First-principles data

Task: estimate the r²SCAN+rVV10 result for (Gd, Ta) co-doped anatase TiO<sub>2</sub> (1 Gd_Ti + 1 Ta_Ti in 16 f.u.) (most stable arrangement identified, P1 cell fully relaxed at 0 GPa) (remark: not checked against measurements).
Answer: shortest lattice parameter 3.806 Å, intermediate unit-cell dimension 3.810 Å, max(a, b, c) 9.748 Å, V<sub>cell</sub>/Z 35.33 Å^3 and Δr<sub>max</sub> from ideal atomic positions 0.29 Å

Task: estimate the r²SCAN+rVV10 result for Ga/W-substituted TiO<sub>2</sub> with the α-PbO<sub>2</sub> crystal structure (2 Ti-site Ga and 1 Ti-site W per 16 f.u.) (most stable arrangement identified, P1 cell fully relaxed at 0 GPa) (remark: not checked against measurements; the α-PbO2-type cell's phonons weren't tested).
Answer: shortest lattice parameter 4.534 Å, intermediate unit-cell dimension 4.895 Å, max(a, b, c) 5.508 Å, V<sub>cell</sub>/Z 30.56 Å^3 and Δr<sub>max</sub> from ideal atomic positions 0.12 Å

Task: estimate the r²SCAN+rVV10 result for a cell of 8 TiO<sub>2</sub> units in the α-PbO<sub>2</sub> structure with 2 Ti exchanged for Al and 2 O for Cl (most stable arrangement identified, P1 cell fully relaxed at 0 GPa) (remark: not checked against measurements; the α-PbO2-type cell is partly reconstructed; the α-PbO2-type cell's phonons weren't tested).
Answer: shortest lattice parameter 4.847 Å, intermediate unit-cell dimension 4.864 Å, max(a, b, c) 6.356 Å, V<sub>cell</sub>/Z 36.69 Å^3 and Δr<sub>max</sub> from ideal atomic positions 1.48 Å

Q: What does r²SCAN+rVV10 give for the 16-formula-unit anatase TiO<sub>2</sub> cell containing 1 Lu_Ti and 1 F_O (unstressed, most stable arrangement identified, Pm space group) (remark: not checked against measurements)?
A: The shortest lattice parameter is 3.783 Å, the intermediate unit-cell dimension is 3.797 Å, the max(a, b, c) is 9.693 Å, the V<sub>cell</sub>/Z is 34.80 Å^3 and the Δr<sub>max</sub> from ideal atomic positions is 0.46 Å.

Q: What does r²SCAN+rVV10 give for a cell of 16 TiO<sub>2</sub> units in the α-PbO<sub>2</sub> structure with 1 Ti exchanged for Zn and 2 O for F (most stable arrangement identified, C2 cell fully relaxed at 0 GPa) (remark: not checked against measurements; the α-PbO2-type cell's phonons weren't tested)?
A: The shortest lattice parameter is 4.543 Å, the intermediate unit-cell dimension is 4.907 Å, the max(a, b, c) is 5.515 Å, the V<sub>cell</sub>/Z is 30.74 Å^3 and the Δr<sub>max</sub> from ideal atomic positions is 0.21 Å.

Task: estimate the r²SCAN+rVV10 result for La/P-substituted TiO<sub>2</sub> with the α-PbO<sub>2</sub> crystal structure (1 Ti-site La and 1 Ti-site P per 16 f.u.) (most stable arrangement identified, P1 cell fully relaxed at 0 GPa) (remark: not checked against measurements; the α-PbO2-type cell is partly reconstructed; the α-PbO2-type cell's phonons weren't tested).
Answer: shortest lattice parameter 4.579 Å, intermediate unit-cell dimension 4.925 Å, max(a, b, c) 5.587 Å, V<sub>cell</sub>/Z 31.50 Å^3 and Δr<sub>max</sub> from ideal atomic positions 0.90 Å